Calculated properties

According to PBEsol, Nb4CN (#65) has a density of states within about 0.2 eV of the Fermi level of 0.643 states/eV per atom. According to r2SCAN, CaMg2Cu4 (I4/mmm) has a density of states within about 0.2 eV of the Fermi level of 0.325 states/eV per atom. At the PBEsol level, NbW (#65) (under 2.5 GPa) shows a density of states within about 0.2 eV of the Fermi level of 0.595 states/eV per atom, a mean Fermi velocity of 7.822 10⁵ m/s, a Drude plasma energy (mean over directions) of 8.260 eV and a resistivity times mean free path, ρλ (mean over directions) of 6.664 10⁻¹⁶ Ω m². According to PBEsol, Ca6Mg2N (#225) has a density of states within about 0.2 eV of the Fermi level of 0.859 states/eV per atom, a shear modulus (Hill average) of 14.23 GPa, a Young's modulus (Hill average) of 36.61 GPa, an elastic constant C11 of 37.91 GPa, an elastic constant C12 of 23.96 GPa and an elastic constant C44 of 22.84 GPa. According to MGGAC, InAl2PBi2 (#156) (lattice parameters set to InAl2PSb2 values) has a density of states within about 0.2 eV of the Fermi level of 0.036 states/eV per atom. At the SCAN+rVV10 level, inverse Heusler Fe2CoSi (ε_biax = +1.5% in the (001) plane, all other strains zero) shows a density of states within about 0.2 eV of the Fermi level of 0.426 states/eV per atom, a mean Fermi velocity of 3.997 10⁵ m/s, a spin polarisation near the Fermi level of 26.95 %, a largest spin moment on one atom of 2.786 μB, an energy relative to the unstrained cell of 8.750 meV/atom and a mean in-plane stress, positive in tension of 7.921 GPa. According to LDA, Ti2AlN MAX phase has a density of states within about 0.2 eV of the Fermi level of 0.456 states/eV per atom. According to PBEsol, D022 VNi3 (under biaxial strain of -0.75% in the (001) plane) has a density of states within about 0.2 eV of the Fermi level of 0.669 states/eV per atom, a mean Fermi velocity of 2.748 10⁵ m/s, an energy relative to the unstrained cell of 1.381 meV/atom and a mean in-plane stress, positive in tension of -2.681 GPa. At the PBEsol level, MgTi2Zr (#99) shows a density of states within about 0.2 eV of the Fermi level of 0.818 states/eV per atom, a shear modulus (Hill average) of 41.52 GPa, a Young's modulus (Hill average) of 106.5 GPa, an elastic constant C11 of 164.6 GPa, an elastic constant C12 of 29.08 GPa and an elastic constant C13 of 58.64 GPa. At the r2SCAN level, Zr3IrCoNiAl3 (#174) shows a density of states within about 0.2 eV of the Fermi level of 0.476 states/eV per atom. According to r2SCAN, TiV5W2 (I4/mmm) has a density of states within about 0.2 eV of the Fermi level of 1.427 states/eV per atom. According to r2SCAN+D4, MgCuZnCdSe4 (#82) (under 2 GPa) has a density of states within about 0.2 eV of the Fermi level of 0.643 states/eV per atom.